Computed values

Ba2MgSnS5 (space group Cmc21); r2SCAN+rVV10; electron effective mass along [100]: 0.18 mₑ; electron effective mass along c: 0.34 mₑ; me* along b: 0.68 mₑ
C12H18N2Zn (space group P-1); r2SCAN+rVV10; effective mass of electrons at an angle of 3° to the crystallographic a axis: 3.7 mₑ; electron effective mass me* (14° off the b-axis): 12 mₑ; effective electron mass at 4° to the ab-plane normal: 26 mₑ